| compound | system | functional | average distance between the defect C atom and 3 neighboring C atoms [angstrom] | total spin magnetic moment [Bohr magnetons] |
|---|---|---|---|---|
| 4H-SiC | chlorine-carbon pair (Cl_C–C_Si), 4H polytype, charge state +3, point group Cs | r2SCAN | 1.530 | 0 |